| Compound | Method | Remark | Result |
|---|---|---|---|
| substitutional As on one Si site 3.2 Å below the Si-terminated Mo<sub>3</sub>Si(110) surface | rev-vdW-DF2 | - | perpendicular height of arsenic measured from the outermost atoms of the clean surface -3.22 Å; As off-centering distance 0.01 Å; shortest As–Mo distance 2.65 Å; Bader net atomic charge Q(As) -0.75 e; maximum host-atom displacement 0.04 Å |
| single As-for-Ni substitution 2.1 Å under the mixed Al–Ni termination of NiAl(110) | rev-vdW-DF2 | metastable, as a structure with a displaced host atom lies lower | perpendicular height of arsenic measured from the outermost atoms of the clean surface -1.78 Å; As off-centering distance 0.37 Å; shortest As–Ni distance 2.55 Å; shortest As–Al distance 2.59 Å; Bader net atomic charge Q(As) -1.31 e; maximum host-atom displacement 0.44 Å |
| As_W in W(100) (site depth 4.6 Å) | rev-vdW-DF2 | - | perpendicular height of arsenic measured from the outermost atoms of the clean surface -4.64 Å; As off-centering distance 0.01 Å; shortest As–W distance 2.73 Å; Bader net atomic charge Q(As) -0.56 e; maximum host-atom displacement 0.04 Å |
| As_Mo in Mo(110) (site depth 4.4 Å) | rev-vdW-DF2 | - | perpendicular height of arsenic measured from the outermost atoms of the clean surface -4.44 Å; As off-centering distance 0.07 Å; shortest As–Mo distance 2.70 Å; Bader net atomic charge Q(As) -0.66 e; maximum host-atom displacement 0.05 Å |